{"formula": "AgNiO4V", "sg": "Pnma, No. 62", "xc": "PBE+U", "a-axis length [Å]": 9.506, "length of lattice vector b [Å]": 6.700, "lattice constant c [Å]": 5.360}
{"formula": "tin dioxide", "sg": "C2/c, No. 15", "xc": "GGA-PBEsol", "crystallographic density D_x [g cm⁻³]": 5.191, "average nearest-neighbor distance [Å]": 1.973, "a-axis length [Å]": 9.759, "length of lattice vector b [Å]": 5.526, "lattice constant c [Å]": 7.296, "β (conventional cell) [degrees]": 101.4, "experiment": "SnO2 (cassiterite, P42/mnm): density 6.99 g/cm³ (gem-quality mineral)"}
{"formula": "ordered SrTi0.5Zr0.5Se3", "sg": "P4/mmm, No. 123", "xc": "MACE-MPA-0 (machine-learned potential)", "formation energy per atom [eV per atom]": -1.4}
{"formula": "GeLi2MoO6", "sg": "R-3, No. 148", "case": "P = 2 GPa", "xc": "GGA-PBEsol", "volume per atom [Å³/atom]": 9}